Calculated properties

crystal  symmetry  case  functional  result
kieserite-type MgSeO$_{4}$·H$_{2}$O  -  temperature: 300 K  r2SCAN meta-GGA  median mean free path of heat-carrying phonons 19 nm; median τ$_{ph}$ (heat carriers) 7.2 ps
RbAu(SeO$_{4}$)$_{2}$  C2/m  temperature: 300 K  r2SCAN meta-GGA  median mean free path of heat-carrying phonons 3.5 nm; median τ$_{ph}$ (heat carriers) 2.0 ps
Y(SeO$_{4}$)F  C2/m  temperature: 300 K  r2SCAN meta-GGA  median mean free path of heat-carrying phonons 12 nm; median τ$_{ph}$ (heat carriers) 3.6 ps
double perovskite Sr$_{2}$CoNbO$_{6}$  Fm$\bar{3}$m  temperature: 600 K  r2SCAN+U  median mean free path of heat-carrying phonons 2.5 nm; thermal-conductivity-weighted median phonon group velocity 3.8 km s⁻¹; median τ$_{ph}$ (heat carriers) 0.71 ps
SrB2O4  Pbcn  at 300 K  r2SCAN meta-GGA  median mean free path of heat-carrying phonons 7.5 nm; median τ$_{ph}$ (heat carriers) 2.1 ps
RbInP$_{2}$O$_{7}$  P2$_{1}$/c  temperature: 300 K  r2SCAN meta-GGA  median mean free path of heat-carrying phonons 3.2 nm; median τ$_{ph}$ (heat carriers) 1.9 ps
Sr2Co(BO3)2  C2/m  at 300 K  r2SCAN+U  median mean free path of heat-carrying phonons 14 nm; thermal-conductivity-weighted median phonon group velocity 2.8 km s⁻¹; median τ$_{ph}$ (heat carriers) 4.2 ps
MnFeP$_{4}$O$_{12}$  C2/c  temperature: 300 K  r2SCAN+U  median mean free path of heat-carrying phonons 3.3 nm; median τ$_{ph}$ (heat carriers) 2.1 ps